Simulation summary

compound	system	theory	remark	result
Zn-Zr co-doped wurtzite Al₀.₇₅Sc₀.₂₅N with 8.33% Zn and 8.33% Zr on the cation sites	zero pressure, one Al₂₈Sc₁₂Zr₄Zn₄N₄₈ SQS	r²SCAN+rVV10	-	ECN of Al 3.9; mean interatomic distance from Al to its bonded neighbors 1.903 Å; ECN of Zr 4.0; mean interatomic distance from Zr to its bonded neighbors 2.059 Å; ECN of Sc 4.0; mean interatomic distance from Sc to its bonded neighbors 2.084 Å
wurtzite Al0.75Sc0.25N with Ga on 8.33% of the cation sites	(0001) film at -1% biaxial strain, one quasi-random Al32Sc12Ga4N48 cell	r²SCAN+rVV10	-	ECN of Al 4.0; mean interatomic distance from Al to its bonded neighbors 1.894 Å; ECN of Ga 4.0; mean interatomic distance from Ga to its bonded neighbors 1.949 Å; ECN of Sc 4.0; mean interatomic distance from Sc to its bonded neighbors 2.063 Å
Lu-substituted wurtzite Al₀.₇₅Sc₀.₂₅N (8.33% cation-site substitution)	zero pressure, one Al₃₂Sc₁₂Lu₄N₄₈ SQS	r²SCAN+rVV10	-	ECN of Al 4.0; mean interatomic distance from Al to its bonded neighbors 1.908 Å; ECN of Lu 4.0; mean interatomic distance from Lu to its bonded neighbors 2.150 Å; ECN of Sc 4.0; mean interatomic distance from Sc to its bonded neighbors 2.083 Å
NaCl-type AlN with 16.7% Mg and 8.33% Ta substitution on the cation sublattice	zero pressure, one Al₃₆Mg₈Ta₄N₄₈ SQS	r²SCAN+rVV10	-	ECN of Al 5.8; mean interatomic distance from Al to its bonded neighbors 2.036 Å; ECN of Ta 5.8; mean interatomic distance from Ta to its bonded neighbors 2.063 Å; ECN of Mg 5.9; mean interatomic distance from Mg to its bonded neighbors 2.131 Å
polar o-HfO₂ co-doped on the cation sublattice with Al (6.25%) and Ta (6.25%)	(001) film, -2% biaxial strain, one Hf₂₈Al₂Ta₂O₆₄ SQS	r²SCAN+rVV10	-	ECN of Al 5.2; mean interatomic distance from Al to its bonded neighbors 1.917 Å; ECN of Hf 6.8; mean interatomic distance from Hf to its bonded neighbors 2.112 Å; ECN of Ta 6.6; mean interatomic distance from Ta to its bonded neighbors 2.029 Å
tetragonal (P42/nmc) HfO2 with Al on 6.25% of the cation sites and compensating vacancies on 1.56% of the O sites	clamped to the polar phase's (001) plane at +1% biaxial strain, in its own lowest orientation, one quasi-random Hf30Al2O63 cell	r²SCAN+rVV10	the tetragonal cell is distorted, and is tetragonal only on average	ECN of Al 4.0; mean interatomic distance from Al to its bonded neighbors 1.795 Å; ECN of Hf 6.3; mean interatomic distance from Hf to its bonded neighbors 2.126 Å; ECN of O 3.1; mean interatomic distance from O to its bonded neighbors 2.099 Å
Ga-substituted wurtzite Al₀.₆₇Sc₀.₃₃N (8.33% cation-site substitution)	(0001) film, -2% biaxial strain, one Al₂₈Sc₁₆Ga₄N₄₈ SQS	r²SCAN+rVV10	-	ECN of Al 4.0; mean interatomic distance from Al to its bonded neighbors 1.893 Å; ECN of Sc 4.0; mean interatomic distance from Sc to its bonded neighbors 2.058 Å; ECN of Ga 4.0; mean interatomic distance from Ga to its bonded neighbors 1.945 Å
layered hexagonal phase of AlN with a gadolinium cation fraction of 41.7%, constrained to stay flat	zero pressure, one Al₂₈Gd₂₀N₄₈ SQS	r²SCAN+rVV10	-	ECN of Al 3.8; mean interatomic distance from Al to its bonded neighbors 1.950 Å; ECN of Gd 4.5; mean interatomic distance from Gd to its bonded neighbors 2.298 Å; ECN of N 3.3; mean interatomic distance from N to its bonded neighbors 2.019 Å
m-phase ZrO₂ (P21/c), Al dopant at 6.25% of cation sites, O vacancies at 1.56% (charge-compensating) and 3.12% (uncompensated) of O sites	zero pressure, one Zr₃₀Al₂O₆₁ SQS	r²SCAN+rVV10	-	ECN of Al 5.2; mean interatomic distance from Al to its bonded neighbors 1.914 Å; ECN of Zr 6.4; mean interatomic distance from Zr to its bonded neighbors 2.134 Å; ECN of O 3.3; mean interatomic distance from O to its bonded neighbors 2.117 Å
wurtzite AlN with Zn on 25% of the cation sites and W on 8.33% of the cation sites	stress-free, one quasi-random Al32Zn12W4N48 cell	r²SCAN+rVV10	-	ECN of Al 3.8; mean interatomic distance from Al to its bonded neighbors 1.886 Å; ECN of W 3.9; mean interatomic distance from W to its bonded neighbors 1.871 Å; ECN of Zn 3.6; mean interatomic distance from Zn to its bonded neighbors 2.006 Å
layered hexagonal phase of AlN with a gadolinium cation fraction of 8.33%, constrained to stay flat	εxx = εyy = -1% referred to the wurtzite phase's (0001) plane, one SQS realization, Al₄₄Gd₄N₄₈	r²SCAN+rVV10	-	ECN of Al 3.3; mean interatomic distance from Al to its bonded neighbors 1.805 Å; ECN of Gd 4.2; mean interatomic distance from Gd to its bonded neighbors 2.156 Å; ECN of N 3.1; mean interatomic distance from N to its bonded neighbors 1.808 Å
rock-salt Al₀.₆₇Sc₀.₃₃N doped with 12.5 at.% Lu (cation basis)	zero pressure, one Al₂₆Sc₁₆Lu₆N₄₈ SQS	r²SCAN+rVV10	-	ECN of Al 5.7; mean interatomic distance from Al to its bonded neighbors 2.092 Å; ECN of Sc 5.8; mean interatomic distance from Sc to its bonded neighbors 2.187 Å; ECN of Lu 5.8; mean interatomic distance from Lu to its bonded neighbors 2.234 Å